GGA-PBEsol gives Hf$_{0.75}$Zr$_{0.25}$O$_{2}$:Sc (Pca2₁, 12.5% cation-site substitution, 3.12% of O sites vacant for charge balance) (stress-free, one quasi-random Hf21Zr7Sc4O62 cell) a mean static permittivity (at fixed strain) of 26.9, a static permittivity along the long axis a (at fixed strain) of 20.8, a static permittivity along b (at fixed strain) of 25.6 and a static permittivity along the polar axis c (at fixed strain) of 34.3.
r²SCAN+rVV10 gives the P21/c monoclinic phase of HfO$_{2}$ with Tm dopants at 6.25% of cation sites and charge-neutralizing O vacancies at 1.56% of sites (stress-free, one quasi-random Hf30Tm2O63 cell) a mean static permittivity (at fixed strain) of 17.0, a lowest principal static permittivity (at fixed strain) of 14.2, a middle principal static permittivity (at fixed strain) of 17.8 and a highest principal static permittivity (at fixed strain) of 19.1.
r2SCAN meta-GGA gives tetragonal (P42/nmc) Hf$_{0.5}$Zr$_{0.5}$O$_{2}$ co-doped with 6.25 at.% Ba and 6.25 at.% W (cation basis) (stress-free, one quasi-random Hf14Zr14Ba2W2O64 cell) (remark: the same calculation in r2SCAN+rVV10 missed its lab check; the tetragonal cell is distorted, and is tetragonal only on average) a mean static permittivity (at fixed strain) of 34.8, a lowest principal static permittivity (at fixed strain) of 23.8, a middle principal static permittivity (at fixed strain) of 38.2 and a highest principal static permittivity (at fixed strain) of 42.5.
r²SCAN+rVV10 predicts that the P21/c monoclinic phase of Hf$_{0.25}$Zr$_{0.75}$O$_{2}$ with La dopants at 6.25% of cation sites and charge-neutralizing O vacancies at 1.56% of sites (stress-free, one quasi-random Zr23Hf7La2O63 cell) has a mean static permittivity (at fixed strain) of 20.0, a lowest principal static permittivity (at fixed strain) of 16.6, a middle principal static permittivity (at fixed strain) of 21.1 and a highest principal static permittivity (at fixed strain) of 22.3.
HSE06 hybrid DFT predicts that polar o-phase ZrO$_{2}$ (Pca21, No. 29) with Se at an anion-site fraction of 3.12% (stress-free, Zr32O62Se2 cell) has a mean static permittivity (at fixed strain) of 27.3, a static permittivity along the long axis a (at fixed strain) of 23.2, a static permittivity along b (at fixed strain) of 27.9 and a static permittivity along the polar axis c (at fixed strain) of 30.8.
r²SCAN+rVV10 gives tetragonal (P42/nmc) HfO2 with Sc on 6.25% of the cation sites and P on 6.25% of the cation sites (stress-free, one quasi-random Hf28Sc2P2O64 cell) (remark: this method missed its lab check; the tetragonal cell is distorted, and is tetragonal only on average; the cell is held, and may deform if free; linear only in small fields) a mean static permittivity (at fixed strain) of 39.1, a lowest principal static permittivity (at fixed strain) of 25.7, a middle principal static permittivity (at fixed strain) of 32.5 and a highest principal static permittivity (at fixed strain) of 59.2.
HSE06 hybrid DFT predicts that tetragonal (P42/nmc) ZrO$_{2}$ with N on 3.12% and Cl on 3.12% of the anion sites (stress-free, Zr32O60N2Cl2 cell) (remark: the same calculation in r2SCAN+rVV10 missed its lab check; the tetragonal cell is distorted, and is tetragonal only on average; linear only in small fields; functionals disagree widely) has a mean static permittivity (at fixed strain) of 42.0, a lowest principal static permittivity (at fixed strain) of 20.7, a middle principal static permittivity (at fixed strain) of 40.4 and a highest principal static permittivity (at fixed strain) of 64.9.
r²SCAN+rVV10 gives ZrO$_{2}$ in the monoclinic P21/c structure, Sr content 3.12% of cation sites, oxygen-vacancy content 1.56% compensating and 3.12% uncompensated, per oxygen site (stress-free, one quasi-random Zr31SrO61 cell) (remark: not checked against measurements) a mean static permittivity (at fixed strain) of 20.3, a mean optical permittivity of 5.46, a lowest principal static permittivity (at fixed strain) of 16.6, a middle principal static permittivity (at fixed strain) of 21.2 and a highest principal static permittivity (at fixed strain) of 23.1.
GGA-PBEsol gives Hf$_{0.5}$Zr$_{0.5}$O$_{2}$ in the monoclinic P21/c phase, Y substituting on 3.12% of cation sites and F on 1.56% of anion sites (stress-free, one quasi-random Zr16Hf15YO63F cell) a mean static permittivity (at fixed strain) of 19.2, a lowest principal static permittivity (at fixed strain) of 15.8, a middle principal static permittivity (at fixed strain) of 20.0 and a highest principal static permittivity (at fixed strain) of 21.8.
DFT-LDA gives Ba-site co-substituted BaTiO$_{3}$ perovskite (1 Bi + 1 Na, 8-f.u. cell) (lowest arrangement found, stress-free, space group P4mm, pseudocubic axes a ≤ b ≤ c, single domain at 0 K and fixed strain) (remark: the same calculation in r2SCAN+rVV10 missed its lab check; a very soft mode makes the permittivity uncertain along one axis; functionals give different space groups; the cell is polar, so this may be a frozen ferroelectric's response) a mean static permittivity of 322, a static permittivity along a of 469, a static permittivity along b of 469 and a static permittivity along c of 26.2.